Computed values

Calculations on TaI3 on the Si-terminated (10-12) surface of TaSi2 with rev-vdW-DF2 (remark: the surface itself rearranges) yield a closest Ta(ads)–Si(surf) contact of 2.57 Å, a d_min(Ta_ads-Ta_surf) of 2.94 Å, a closest I(ads)–Ta(surf) contact of 2.93 Å and a r_max(Ta–I), adsorbate-internal bonds of 2.88 Å.